When tetragonal Cs2HgSnTe4 (space group P4/nbm) is calculated with r2SCAN+rVV10, the phonon thermal conductivity κ_ph in the direction where it is highest, from the Boltzmann equation with r2SCAN at 300 K is 0.83 W m⁻¹ K⁻¹.
We ran r2SCAN+rVV10 on tetragonal CsIn3Sb2Te2 (space group I-4m2) (temperature: 300) and found that its phonon thermal conductivity κ_ph in the direction where it is highest, from the Boltzmann equation with r2SCAN at 300 K is 2.09 W m⁻¹ K⁻¹, its Tr(κ_L)/3 of the isotopically pure material at 300 K (BTE, r2SCAN functional) is 1.66 W m⁻¹ K⁻¹, its relative weight of four-phonon processes in the scattering of heat-conducting phonons at 300 K (r2SCAN Boltzmann transport) is 20.0 %, its thermal-conductivity-weighted median phonon mean free path at 300 K from r2SCAN BTE calculations is 16.4 nm, its r2SCAN-BTE κ_l ∥ a at 300 K is 2.09 W m⁻¹ K⁻¹ and its κ_lat,b (300 K, BTE, r2SCAN) is 2.09 W m⁻¹ K⁻¹.
We ran r²SCAN on Be3WN4 (space group P-43m) (temperature: 300) and found that its phonon thermal conductivity κ_ph in the direction where it is highest, from the Boltzmann equation with r2SCAN at 300 K is 54.41 W m⁻¹ K⁻¹, its Tr(κ_L)/3 of the isotopically pure material at 300 K (BTE, r2SCAN functional) is 55.78 W m⁻¹ K⁻¹, its relative weight of four-phonon processes in the scattering of heat-conducting phonons at 300 K (r2SCAN Boltzmann transport) is 3.4 %, its thermal-conductivity-weighted median phonon mean free path at 300 K from r2SCAN BTE calculations is 149.6 nm, its r2SCAN-BTE κ_l ∥ a at 300 K is 54.41 W m⁻¹ K⁻¹ and its κ_lat,b (300 K, BTE, r2SCAN) is 54.41 W m⁻¹ K⁻¹.
We ran r²SCAN on 3C-silicon carbide (temperature: 300, grain: 20) and found that its phonon thermal conductivity κ_ph in the direction where it is highest, from the Boltzmann equation with r2SCAN at 300 K is 491.70 W m⁻¹ K⁻¹, its Tr(κ_L)/3 of the isotopically pure material at 300 K (BTE, r2SCAN functional) is 571.94 W m⁻¹ K⁻¹, its relative weight of four-phonon processes in the scattering of heat-conducting phonons at 300 K (r2SCAN Boltzmann transport) is 1.4 %, its thermal-conductivity-weighted median phonon mean free path at 300 K from r2SCAN BTE calculations is 516.1 nm, its r2SCAN-BTE κ_l ∥ a at 300 K is 491.70 W m⁻¹ K⁻¹ and its κ_lat,b (300 K, BTE, r2SCAN) is 491.70 W m⁻¹ K⁻¹. Measurements on it find a thermal conductivity of 490 W/(m K) (β (3C), single crystal, 300 K).